Simulation summary

Q: What does HSE06 give for InAlPAs [P3m1] (-1.5% uniaxial strain along [1-100])?
A: The calculated band gap is 2.0 eV.